Simulation summary

Crystal  Symmetry  Case  Method  Lowest optical phonon at the zone centre (negative if imaginary) [cm⁻¹]
C₃SiSn  No. 166  in the GeSiC₃ lattice  rVV10  63.68